We ran r2SCAN meta-GGA on a neutral vacancy on the silicon sublattice (VSi) (4-fold site) in La₂Ir₄CuSi₃ in P4̄m2 (30 atoms per supercell) and found that its near-Fermi-level density of states (DOS, window half-width ≈ 0.4 eV) is 0.396 states/eV per atom. We ran r²SCAN+SOC on Ti substituting for Ta in TaFeSi in Pnma (1 in 8) and found that its near-Fermi-level density of states (DOS, window half-width ≈ 0.4 eV) is 0.630 states/eV per atom. We ran DFT (PBEsol) on a neutral vacancy on the niobium sublattice (VNb) (site 1 of 5) in TaNb₁₄Rh in P4/mmm (32 atoms per supercell) and found that its near-Fermi-level density of states (DOS, window half-width ≈ 0.4 eV) is 1.141 states/eV per atom. When Zr₄AuN₃ in P6₃/mmc is calculated with DFT (PBEsol), the near-Fermi-level density of states (DOS, window half-width ≈ 0.4 eV) is 0.424 states/eV per atom. When a manganese-for-magnesium substitution (MnMg) (7-fold site) in Ba₂Mg₆Sn₃ in P31m (substituted fraction x = 1/18) is calculated with WC, the near-Fermi-level density of states (DOS, window half-width ≈ 0.4 eV) is 0.371 states/eV per atom, the spin polarisation in the vicinity of the Fermi level is -2.59 %, the cell spin magnetic moment is 4.012 μB and the highest spin magnetic moment among all atomic sites is 4.376 μB. We ran v2-sregTM on an arsenic-for-silicon substitution (AsSi) (site 2 of 2) in Mg₂Si in P6̄2m (substituted fraction x = 1/18) and found that its near-Fermi-level density of states (DOS, window half-width ≈ 0.4 eV) is 0.212 states/eV per atom. We ran r2SCAN meta-GGA on an iron-for-copper substitution (FeCu) in TiCu₂Al in P6₃/mmc (substituted fraction x = 1/16) (remark: doubtful: the average over energy may be far from the value at the Fermi level itself, and can even change the other way) and found that its near-Fermi-level density of states (DOS, window half-width ≈ 0.4 eV) is 0.447 states/eV per atom. We ran DFT (PBEsol) on a silver-for-platinum substitution (AgPt) in Fe₆CoPt in Pmmm (substituted fraction x = 1/4) and found that its near-Fermi-level density of states (DOS, window half-width ≈ 0.4 eV) is 0.772 states/eV per atom, its spin polarisation in the vicinity of the Fermi level is -30.17 %, its cell spin magnetic moment is 71.29 μB and its highest spin magnetic moment among all atomic sites is 2.745 μB. We ran r2SCAN meta-GGA on a neutral Li-on-Mn antisite in LiZrMn2Se6 in P-3m1 (30-atom cell) and found that its near-Fermi-level density of states (DOS, window half-width ≈ 0.4 eV) is 0.314 states/eV per atom, its spin polarisation in the vicinity of the Fermi level is 67.26 %, its cell spin magnetic moment is 15.15 μB and its highest spin magnetic moment among all atomic sites is 3.773 μB. We ran LDA (VWN) on TiTe in Pnma and found that its near-Fermi-level density of states (DOS, window half-width ≈ 0.4 eV) is 0.801 states/eV per atom. We ran DFT (PBEsol) on Ti₂TaNbCo₁₂ in P4/mmm and found that its near-Fermi-level density of states (DOS, window half-width ≈ 0.4 eV) is 1.244 states/eV per atom. We ran PBEsol+SOC on Nb₈Mn₅Fe₃ in Pm3̄m and found that its near-Fermi-level density of states (DOS, window half-width ≈ 0.4 eV) is 0.803 states/eV per atom, its highest spin magnetic moment among all atomic sites is 1.092 μB and its maximum absolute local orbital moment is 0.031 μB. When Zr₄RhCu₃ in R3̄m is calculated with BEEF-vdW, the near-Fermi-level density of states (DOS, window half-width ≈ 0.4 eV) is 0.896 states/eV per atom. We ran HSE06 hybrid DFT on an yttrium-for-calcium substitution (YCa) in Ca₂Pd₃Ag in R3̄m (Y doping level: 12.5%) and found that its near-Fermi-level density of states (DOS, window half-width ≈ 0.4 eV) is 0.313 states/eV per atom. When a neutral S vacancy in Co3Sn2S2 in R-3m (28-atom cell) is calculated with WC, the near-Fermi-level density of states (DOS, window half-width ≈ 0.4 eV) is 0.693 states/eV per atom, the spin polarisation in the vicinity of the Fermi level is 0.10 %, the cell spin magnetic moment is 3.92 μB and the highest spin magnetic moment among all atomic sites is 0.776 μB. We ran HSE06 hybrid DFT on Ta₂Nb₂CN₃ in Cm and found that its near-Fermi-level density of states (DOS, window half-width ≈ 0.4 eV) is 0.244 states/eV per atom.